DFT results

| compound | symmetry | case | theory | remark | result |
|---|---|---|---|---|---|
| α-quartz SiO2 | P3_221 | K in an interstitial position (K_{i}), M_tot = 1 μ_B at q = 0, M_tot = 0 μ_B at q = -1, metastable state at q = -1 | DD-r²SCAN | one charge is never the lowest (negative U) | (1-/0) thermodynamic transition level above the valence band edge 9.11 eV; (1-/0) thermodynamic transition level below the conduction band edge 1.47 eV |
| InGaZnO4 in a low-density amorphous state at 5.53 g/cm³ | - | O atom (neighbours Ga at 1.90 Å (which has 4 O), Zn at 2.03 Å (4 O), Zn at 2.05 Å (4 O), Zn at 2.08 Å (4 O)), sample 3, generated by quenching, no defect introduced, smeared by 1 eV, energy axis anchored to the peak position measured for ZnO | r²SCAN with half a core hole | not checked against measurements; a learned potential made the glass | O K-edge absorption cross section at the 1st of 3 peaks 1.24 Mb; absolute height of the 2nd of 3 peaks in the oxygen K-edge absorption spectrum 0.92 Mb; σ_abs at the 3rd of 3 O K-edge peaks 0.47 Mb |
| hcp Ru(0001) / hcp Ru(0001) interface with 12.3 B atoms per nm² inserted | - | bottom-to-top order, close-packed directions parallel | DFT-PBEsol | the same calculation in r2SCAN missed its lab check; an idealized interface; the parted faces rebuild | interface-stack work of separation, weakest plane 5.92 J m⁻² |
| isolated Rh⁰–I⁰ atom pair | - | lowest electronic state found, head-on collision, vs. center-of-mass energy | scalar-relativistic CCSD(T) | not checked against measurements | closest-approach distance at 1 eV 1.933 angstrom; closest-approach distance at 3 eV 1.854 angstrom; closest-approach distance at 10 eV 1.691 angstrom; closest-approach distance at 30 eV 1.485 angstrom; closest-approach distance at 100 eV 1.225 angstrom |
| stack of fcc iridium (111) topped by C40-phase TaSi2 (0001) | - | ordered bottom → top, 3:1 lateral supercell, strained ≤0.7%, close-packed directions in parallel | PBEsol + Landauer transport | the same calculation in r2SCAN missed its lab check on sharp joins of pure metals; an idealized interface | specific resistance (resistance × area) 2.32 fΩ m²; mean reflection coefficient for electrons arriving from the bottom Ir layer 86.9 %; average electron reflection probability on incidence from the upper TaSi2 28.5 %; areal Landauer conductance 0.2489 ×10¹⁵ S/m² |
| WCl6 + CH3OH → W(CH3O)Cl5 + HCl (gas-phase protonolysis) | - | - | ωB97X-D3(BJ) | - | entropy of reaction at 298 K and 1 bar 1.2 J/(mol K); ZPE correction to ΔH_rxn -8.6 kJ/mol |
| gaseous Te(SiMe3)Cl | - | name: chloro(trimethylsilyl)tellurium | ωB97M-V//ωB97X-D3(BJ) | not checked against measurements | first vertical ionization energy 8.14 eV; adiabatic ionization energy 7.89 eV; vertical electron affinity 0.56 eV; EA_ad 1.74 eV; E(neutral) − E(anion) at the anion's equilibrium geometry 2.85 eV |
| the aqueous cleavage of the Si-O bond of Si(OSiH3)2(OH)-OSiH3 (a cluster model of SiO2) by water (helped by HF) | - | 3 further explicit waters, etchant at 1 mol/L, associative path | r²SCAN-D4/SMD//B3LYP-D4 | this method missed its lab check; the change with temperature is unreliable | log₁₀(k_TST/s⁻¹) per bond (80 °C, [etchant] = 1 M) -0.2 |
| layered hexagonal (held flat) AlN with Mg on 25% of the cation sites and Ta on 12.5% of the cation sites | - | clamped to the wurtzite phase's (0001) plane at -2% biaxial strain, one quasi-random Al30Mg12Ta6N48 cell | r²SCAN+rVV10 | - | volume/cation 19.72 Å3; c/a 1.453; σ_in-plane, mean (+ tensile, − compressive) -40.0 GPa |
| HfSiO4 | I4_1/amd | oxygen divacancy (VO–VO), most stable geometry for each charge state | DFT (r2SCAN) | not checked against measurements | trace of the relaxation volume tensor for q = +1, E_F at the VBM -3.1 Å3; charge-state +1 relaxation volume, Fermi level pinned to the conduction band edge 0.9 Å3 |
| rutile TiO2 | - | (110) film at 0% biaxial strain, space group P42/mnm, the ideal rutile cell's axes a ≤ b | r²SCAN+rVV10 | not checked against measurements | cell length a 4.584 angstrom; b-axis length 4.584 angstrom; cell parameter along the c axis 2.951 angstrom; volume per f.u. 31.00 Å3 |
| Pca2₁ ZrO2 with 6.25% Sr on cation sites, compensated by vacancies on 3.12% of O sites | - | zero stress, one Zr30Sr2O62 special quasirandom structure (SQS) | DFT (r2SCAN) | - | average low-frequency dielectric constant at constant strain 26.6; ε_aa(0) at fixed strain, a being the long axis 23.2; static relative permittivity ε_r along the b axis at constant strain 26.7; static dielectric constant parallel to the polarization axis c at constant strain 29.8 |